DFT results

[r²SCAN+rVV10] a free-standing (001) film of 6 cation layers cut from tetragonal (P42/nmc) ZrO2, indexed on a 3.6 × 3.6 × 5.2 Å cell, with 1 × (O replaced by NH) on each face per 26 Å² cell (remark: not checked against measurements): mean cation Bader charge in cation layer 1 (counted from the surface, mean of both faces) = 2.56 e, mean cation Bader charge in cation layer 2 (counted from the surface, mean of both faces) = 2.67 e, mean cation Bader charge in cation layer 3 (counted from the surface, mean of both faces) = 2.68 e
[r²SCAN+rVV10] nonpolar o-phase (Pbcn) HfO₂ (001) film with 6 layers of metal ions and vacuum on both sides, 1 adsorbed H₂O per face per 28 Å² surface unit cell, indices based on a 4.9 × 5.7 × 5.2 Å unit cell (remark: not checked against measurements): mean cation Bader charge in cation layer 1 (counted from the surface, mean of both faces) = 2.64 e, mean cation Bader charge in cation layer 2 (counted from the surface, mean of both faces) = 2.66 e, mean cation Bader charge in cation layer 3 (counted from the surface, mean of both faces) = 2.67 e
[r²SCAN+rVV10] slab model of the monoclinic Hf₀.₅Zr₀.₅O₂ (111) surface (P21/c, free-standing, 5 cation layers), 49 Å² in-plane cell with alternate Hf and Zr layers, 1 O replaced by 1 × 2 F at each of the two surfaces (remark: not checked against measurements): mean cation Bader charge in cation layer 1 (counted from the face with the higher vacuum level) = 2.67 e, mean cation Bader charge in cation layer 2 (counted from the face with the higher vacuum level) = 2.66 e, mean cation Bader charge in cation layer 3 (counted from the face with the higher vacuum level) = 2.66 e, mean cation Bader charge in cation layer 4 (counted from the face with the higher vacuum level) = 2.66 e, mean cation Bader charge in cation layer 5 (counted from the face with the higher vacuum level) = 2.67 e